Calculated properties

bare TiN(100) versus amorphous Al2O3 with 7.2 OH per nm², initial uptake of MoOCl4 with no inhibitor, precursor at 10 Pa
functional: transition-state theory on r2SCAN+rVV10 (no better than guessing on published processes)
remark: this method missed its lab check on sticking probabilities; first steps on ideal surfaces, not a film's selectivity; one patch of a glass that a learned potential made; the slab has a lower form; this approach missed its lab check on selectivity; uptake on TiN(100) may be too high
log10 of the uptake rate on TiN(100) over that on Al2O3 (250 °C): 0.0
log10 of the uptake rate on TiN(100) over that on Al2O3 (400 °C): 0.0
log10 of the uptake rate on TiN(100) over that on Al2O3 (550 °C): 0.0